Computed values

formula & symmetry & theory & remark & result \\
\hline
tetragonal Cu₂SrBaSe₂F₂ & P4mm, #99 & r2SCAN + SOC & - & intrinsic a-axis thermopower at 900 K -520 uV/K; intrinsic S_cc(900 K) -1075 uV/K \\
tetragonal MgY₂Ge₂ & P4/mbm, #127 & r2SCAN + SOC & The undoped crystal's own electrons and holes change the coefficient by 10 μV/K or more up to 10²¹ per cm³ at 300 K, up to 10²¹ at 600 K and up to 10²¹ at 900 K, and the second set's often at heavier doping and lower temperature too. Those values hang on the overlap, and on giving electrons and holes the same relaxation time. r2SCAN can close a real gap. HSE06 gives these bands no gap & intrinsic a-axis thermopower at 300 K 8 uV/K; intrinsic a-axis thermopower at 600 K 15 uV/K; intrinsic a-axis thermopower at 900 K 23 uV/K; intrinsic S_cc(300 K) -3 uV/K; intrinsic S_cc(600 K) -7 uV/K; intrinsic S_cc(900 K) -10 uV/K \\